Calculated properties

* CH3NHCCH2 on Ru(0001): rev-vdW-DF2 shortest bond from adsorbate C to surface Ru 2.05 Å, shortest bond from adsorbate N to surface Ru 2.18 Å, C-C bond length within the adsorbate 1.42 Å, longest C-N bond length within the adsorbate 1.47 Å